DFT results

We ran r²SCAN with HSE06 band edges on the Be_B defect in Na2BeB2O5 (C2/c) (remark: further charges may be stable) and found that its number of unpaired electrons in the 0 charge state is 1 and its number of unpaired electrons in the -1 charge state is 0.00.
When the (001) face of Ba8RhPtAu2 (P2/m) (outermost layer a half layer of Au, subsurface 2 Ba) is calculated with r²SCAN, the scalar surface stress ½ Tr f (positive if tensile) is -0.1 N/m.
When the (10-10) surface of Sc2In (P63/mmc) (ending in ScIn over 2 Sc) is calculated with r²SCAN, the vacuum work function is 3.78 eV.
When the (0001) face of NiAuBi2 (P-3m1) (outermost layer a half layer of Au, subsurface Bi) is calculated with r²SCAN, the specific surface energy is 0.74 J/m^2.
When the (10-11) face of CaCu5-type YFe5 (P6/mmm) (outermost layer a half layer of Fe, subsurface YFe2) is calculated with r²SCAN, the vacuum work function is 3.68 eV.
We ran r²SCAN on the (023) face of CaBi2O5 (Cmcm) (outermost layer O, subsurface O and O) and found that its scalar surface stress ½ Tr f (positive if tensile) is 0.8 N/m.
When the (100) face of half-Heusler LiAlSi (outermost layer LiAl, subsurface Si, from the bulk band edges) is calculated with r²SCAN, the ionization potential (IP) is 3.35 eV.
We ran r²SCAN+rVV10 on the (110) face of ordered Hg0.75Zn0.25S (P-43m) (outermost layer a half layer of Hg, subsurface S) and found that its occupied surface-state energy relative to the VBM is 0.34 eV and its scalar surface stress ½ Tr f (positive if tensile) is 0.2 N/m.
When the (001) face of Ba3Ti2S7 (I4/mmm) (outermost layer S, subsurface Ba, from the bulk band edges) is calculated with HSE, the electron affinity is 3.67 eV.
We ran r²SCAN+U+rVV10 on Ca2MnO3Cl (P4/nmm) and found that its layer height h from lowest to highest nucleus is 12.07 Å, its lattice strain on going from bulk to free-standing monolayer is -0.4 %, its repeat distance per layer in the bulk is 14.14 Å and its closest atomic contact between neighboring layers is 3.40 Å.
We ran r²SCAN+U on the (10-1) face of Sr2VO(AsO4)2 (Cc) (outermost layer 2 O, subsurface 2 O and Sr2VOAs2, from the bulk band edges) and found that its ionization potential (IP) is 5.78 eV.
When I on Se's site in ternary skutterudite Rh2Ge3Se3 (R-3) (site 18f at 0.02 0.19 0.33) is calculated with DD-RSH-CAM, the (+/0) donor level above the valence band is 0.84 eV and the (+/0) donor level below the conduction band is 0.04 eV.
When the (001) surface of WSb2O6 (P-1) (ending in 4 O over 4 Sb) is calculated with r²SCAN, the computed E_g,surf is 1.82 eV.
We ran r²SCAN+rVV10 on K7O2I3 (Cmmm) and found that its atomic volume is 31.0 Å3/atom.
When the V_Ag defect in AgCuGa2O4 (P-6m2) (in the growth that favours it most) is calculated with r²SCAN with HSE06 band edges (remark: further charges may be stable), the formation energy E_f of the defect with charge -1 for a Fermi level at the top of the valence band is 1.39 eV.
When the H_i defect in TbErAg2Se4 (Cmm2) is calculated with r²SCAN with HSE06 band edges (remark: further charges may be stable; 4f levels left out), the (+/-) transition level above the valence band is 1.05 eV and the (+/-) transition level below the conduction band is 0.77 eV.